Computed values

According to r2SCAN-L, tetragonal Cd4CuPt [P4/mmm, #123] (remark: doubtful) has a mixing enthalpy with respect to Fm-3m PtCd2 and Fm-3m CuCd2 of 6.859 meV atom⁻¹.